Simulation summary

PBEsol predicts that the band of the symmetric N-C stretch of CH3 bonded to N (mixed with the rock of CH3 bonded to N; 2 modes per cell) at the reacting site before the step O-H* + O-Hf(C5H5)(NMe2)2* → (O)2Hf(C5H5)(NMe2)* + HNMe2 (earlier: HfCp(NMe2)3 binds at O-H and loses NMe2 as HNMe2) on amorphous SiO2 with 4.1 OH per nm² (1.5 nm² cell) (remark: not checked against measurements; one small patch, and a learned potential made the glass; rough, from few k-points) has a sum of the two in-plane components of the infrared intensity per cell of 440 km/mol. r²SCAN+rVV10 predicts that the band of the Si-H stretch of SiH bonded to three Si (3 modes per cell) at the reacting site before the step N-H* + HfCl4 → N-HfCl3* + HCl on Si(100)-(2×1), with one NH2 and one H on each dimer, and every NH2 on the same side of the row (1.2 nm² cell) (remark: not checked against measurements; this method's intensities are noisy on Si and Ge, and weak ones by twofold or more) has a surface-normal component of the infrared intensity per cell of 66 km/mol. rev-vdW-DF2 predicts that the band of the bend of OH bonded to two Al (the highest in wavenumber of 3 such; one mode per cell) at the reacting site after the step O-H* + Hf(OMe)4 → O-Hf(OMe)3* + MeOH on OH-terminated α-Al2O3(0001) with 15.3 bridging OH nm⁻² (A_cell = 1.4 nm²) (remark: not checked against measurements; the product may have lower forms) has a surface-normal component of the infrared intensity per cell of 1.5 km/mol. rev-vdW-DF2 predicts that the band of the wag of NH2 bonded to two Si (one mode per cell) at the reacting site before the step N-MoF5* + NH3 → N-MoF4(NH2)* + HF (earlier: MoF6 binds at N-H and loses F as HF; one surface proton had also moved) on (0001) surface of β-Si3N4 bearing 6.0 NH2 and 6.0 NH per square nanometer (A_cell = 1.5 nm²) (remark: not checked against measurements) has a surface-normal component of the infrared intensity per cell of 10 km/mol. r²SCAN+rVV10 predicts that the band of the Si-C stretch of CH3 bonded to Si (mixed with the rock of CH3 bonded to Ru and Si; one mode per cell) at the reacting site before the step Cl* + SiMe3* → SiMe3Cl (earlier: SiMe3Cl dissociates at its bond to Cl) on clean Ru(0001) surface (A_cell = 1.0 nm²) (remark: not checked against measurements) has a surface-normal component of the infrared intensity per cell of 2.4 km/mol.